crystal & space group & system & functional & remark & result \\
\hline
rock-salt SnP & Fm-3m & (001) surface, 22.4 Å film & revPBE & - & DOS near E$_{F}$ (about ±0.2 eV) 0.405 states/eV per atom \\
InBi & P4/nmm & (100) surface, 4.9 Å film & DFT-PBEsol & doubtful & DOS near E$_{F}$ (about ±0.2 eV) 0.224 states/eV per atom \\
(001) tetragonal tungsten disilicide surface & - & 15.6 Å thin film & revPBE & - & DOS near E$_{F}$ (about ±0.2 eV) 0.357 states/eV per atom \\
hexagonal ordered Ta$_{0.5}$Nb$_{0.5}$P & P$\bar{6}$m2 & - & DFT-PBEsol & - & DOS near E$_{F}$ (about ±0.2 eV) 0.170 states/eV per atom; average band velocity magnitude at E$_{F}$ 3.719 10⁵ m/s \\
MnZn & Pm-3m & (110) surface, 12.7 Å film & DFT-PBE & not the ground state & DOS near E$_{F}$ (about ±0.2 eV) 0.736 states/eV per atom; largest atomic spin magnetic moment 3.329 μB \\
CoAl & R-3m & (10-10) surface, 5.4 Å film & DFT-PBEsol & - & DOS near E$_{F}$ (about ±0.2 eV) 0.915 states/eV per atom; DOS spin polarization near E$_{F}$ -27.68 %; largest atomic spin magnetic moment 1.328 μB \\
(110) B2 MnV surface & - & 8.0 Å thin film & DFT (LDA) & doubtful & DOS near E$_{F}$ (about ±0.2 eV) 1.063 states/eV per atom \\
(010) monoclinic ordered HfSi$_{0.5}$Sn$_{0.5}$ surface & P2$_{1}$/m & 5.9 Å thin film & DFT-PBEsol & - & DOS near E$_{F}$ (about ±0.2 eV) 0.450 states/eV per atom \\
rutile VO2 & P42/mnm & - & BLYP & doubtful & DOS near E$_{F}$ (about ±0.2 eV) 0.868 states/eV per atom \\
(111) γ′-Ni$_{3}$Ti surface & - & 8.2 Å thin film & DFT-r2SCAN & doubtful & DOS near E$_{F}$ (about ±0.2 eV) 0.917 states/eV per atom \\
TaW2 & Fmmm & (001) surface, 20.4 Å film & DFT-r2SCAN & - & DOS near E$_{F}$ (about ±0.2 eV) 0.543 states/eV per atom \\
(100) monoclinic N$_{3}$Ti$_{2}$Zr surface & C2/m & 19.6 Å thin film & DFT (LDA) & - & DOS near E$_{F}$ (about ±0.2 eV) 0.378 states/eV per atom \\
(100) monoclinic Cu$_{6}$Ni surface & C2/m & 4.2 Å thin film & MS2 & doubtful: the k-mesh, or the interpolation on it, may be too coarse & DOS near E$_{F}$ (about ±0.2 eV) 0.483 states/eV per atom \\
AuAg & P-6m2 & (11-20) surface, 7.3 Å film & DFT-PBE & doubtful & DOS near E$_{F}$ (about ±0.2 eV) 0.351 states/eV per atom \\
(100) monoclinic As$_{4}$Li$_{4}$NiPd surface & C2/m & 12.6 Å thin film & DFT-PBEsol & - & DOS near E$_{F}$ (about ±0.2 eV) 0.207 states/eV per atom \\
(110) orthorhombic PtSn$_{4}$ surface & Ccce & 8.5 Å thin film & DFT-PBE & - & DOS near E$_{F}$ (about ±0.2 eV) 0.484 states/eV per atom \\
tetragonal BaP$_{2}$Zn$_{2}$ & I4/mmm & - & DFT-PBEsol & - & DOS near E$_{F}$ (about ±0.2 eV) 0.049 states/eV per atom \\
cubic rhodium metal (Rh) & Fm$\bar{3}$m & (111) face, 6.6 Å thin film & revPBE & doubtful: the k-mesh, or the interpolation on it, may be too coarse & DOS near E$_{F}$ (about ±0.2 eV) 1.631 states/eV per atom \\
SnGe & Pmna & - & DFT (LDA) & - & DOS near E$_{F}$ (about ±0.2 eV) 0.107 states/eV per atom \\
rutile-type chromium dioxide & - & - & DFT (LDA) & - & DOS near E$_{F}$ (about ±0.2 eV) 0.256 states/eV per atom; DOS spin polarization near E$_{F}$ 99.13 %; largest atomic spin magnetic moment 1.947 μB \\
rhombohedral silver (Ag) & R$\bar{3}$m & (0001) face, 7.3 Å thin film & rev-vdW-DF2 & doubtful & DOS near E$_{F}$ (about ±0.2 eV) 0.300 states/eV per atom \\
(110) tetragonal C$_{2}$NbW surface & P4/mmm & 8.8 Å thin film & DFT-PBE & - & DOS near E$_{F}$ (about ±0.2 eV) 0.528 states/eV per atom \\
(001) orthorhombic Hf$_{2}$N$_{3}$Nb surface & Immm & 4.7 Å thin film & DFT-PBE & - & DOS near E$_{F}$ (about ±0.2 eV) 0.701 states/eV per atom \\
(111) L12 Ag$_{3}$Mg surface & - & 4.7 Å thin film & DFT-r2SCAN & - & DOS near E$_{F}$ (about ±0.2 eV) 0.333 states/eV per atom \\